First-principles data

Crystal  Symmetry  Case  Theory  Remark  Result
CdI₆Sr₂  P3̄1m, no. 162  at 1.5 GPa  SCAN+rVV10  -  volume 39 Å³/atom
In3Ga5As8  R3m  -  rev-vdW-DF2  -  computed band gap 0.0 eV
CdHfO₃  R3̄, no. 148  +2.4% biaxial strain in the (10-10) plane, other dimensions held  r2SCAN  without LO-TO splitting  highest zone-center phonon 625 cm-1
CuF₂O₂Pb₂  I4/mmm, no. 139  -  LDA  -  volume 14 Å³/atom